We ran HSE06 on RbBi$_{2}$F$_{7}$ (space group Cmm2, no. 35) and found that its theoretical energy gap is 5.5 eV.

When NaRhTl$_{2}$ (space group Cmcm, no. 63) is calculated with r²SCAN, the total magnetic moment per atom is 0.0 μB per atom.

We ran r2SCAN+U, with Er³⁺ and U = 5 eV on NaErO$_{2}$ (space group C2/c, no. 15) (U: 5, valence: 3) and found that its highest filled 4f level in r2SCAN+U is -2.6 eV and its energy position of the first unoccupied 4f state from r²SCAN+U is 5.7 eV.

We ran r2SCAN+D4 on XeO3 (space group Pnma) and found that its total magnetic moment per atom is 0.0 μB per atom.

When Pt$_{6}$Al$_{2}$Si (space group P-62m, no. 189) is calculated with r²SCAN, the V/N is 15 Å³/atom.

We ran PBE on CuAu-ordered CuInTe$_{2}$ (space group P-4m2, no. 115) and found that its heat of formation is -0.3 eV atom⁻¹. Experimentally, CuInTe2 (I-42d) has a formation enthalpy of -107.1 kJ/mol.

When SrHCl (space group P4/nmm, no. 129) is calculated with r2SCAN+rVV10, the crystallographic density D$_{x}$ is 3.57 g/cm³, the energy relative to competing phases is -55 meV/atom and the cohesive energy of the solid is 3.75 eV atom⁻¹. As measured, it has a density of 3.48 g/cm³ (PbClF type, 298 K).

When NaLi$_{5}$B$_{2}$N$_{4}$ (space group P2$_{1}$, no. 4) is calculated with r²SCAN, the crystallographic density D$_{x}$ is 1.90 g/cm³, the energy relative to competing phases is 27 meV/atom and the cohesive energy of the solid is 4.27 eV atom⁻¹.

We ran r²SCAN on LiMgBO3 (space group P-6) and found that its crystallographic density D$_{x}$ is 2.64 g/cm³ and its cohesive energy of the solid is 5.71 eV atom⁻¹.

When RbKO (space group P-43m, no. 215) is calculated with r²SCAN, the heat of formation is -1.1 eV atom⁻¹.

When La$_{2}$FeGa$_{6}$ (space group Fm-3m, no. 225) is calculated with r²SCAN, the crystallographic density D$_{x}$ is 6.92 g/cm³, the energy relative to competing phases is 59 meV/atom, the cohesive energy of the solid is 3.84 eV atom⁻¹ and the density of states at the Fermi level is 0.32 per eV per atom.

We ran PBE on Li$_{4}$MnN$_{5}$ (space group P-3, no. 147) and found that its max. atomic moment is 0.55 Bohr magnetons, its magnetization is 0.00 T and its lowest energy among non-FM spin configurations, referenced to FM is -26 meV per magnetic atom.

When K2Ba(O2)2 (space group Ibam) is calculated with r²SCAN, the total magnetic moment per atom is 0.0 μB per atom.

When Ru$_{2}$VSb (space group Fm-3m, no. 225) is calculated with r²SCAN, the shear modulus is 116 GPa and the elastic modulus (E) is 296 GPa.

We ran PBE on ScGaO$_{3}$ (space group R3c, no. 161) and found that its heat of formation is -2.6 eV atom⁻¹.

We ran LAK on BaCaZnP2 (space group Cmc21) and found that its crystallographic density D$_{x}$ is 3.98 g/cm³ and its energy relative to competing phases is -32 meV/atom.